We ran mTASK on MgHgZnS3(010) surface [Imm2, no. 44] (d_slab = 8.0 Å) and found that its ionization potential is 5.9 eV.

We ran r2SCAN on Ga2BAs3(100) surface [I-4m2, no. 119] (d_slab = 7.5 Å) and found that its ionization potential is 4.8 eV.

When the (010) surface of CdZn3S4 [Cm] (7.7 Å film) is calculated with GAM, the ionization potential is 6.3 eV.

When a 2D form of SnTiO3 is calculated with PBEsol, the ionization potential is 5.4 eV.